Formula & Case & Method & Remark & Ge-Cl distance at the transition state (a bond that the reaction forms) [Å] & Ge-H distance at the transition state (a bond that the reaction forms) [Å] & Scissile Cl–H bond length in the transition structure [Å] & Scissile Ge–Ge bond length in the transition-state geometry [Å] & Lower bound on the imaginary frequency of the transition state [1/cm] \\
\hline
Cl-terminated Si$_{0.5}$Ge$_{0.5}$(100)-(2×1) with one Cl per dimer atom & etch step (*Ge)2GeCl2 + HCl(g) → (*Ge)GeCl3 + *GeH (HCl breaking the Ge-Ge back bond; once the site has reacted with 1 HCl), at the Ge that starts bonded to Cl at 2.17, Cl at 2.18, Ge at 2.45 and Ge at 2.46 Å, whose 2.46 Å bond breaks, 1.22 nm² cell & r2SCAN+rVV10 & includes the strain of a crowded layer; one random arrangement of the alloy & 2.50 & 2.08 & 1.38 & 3.32 & 229 \\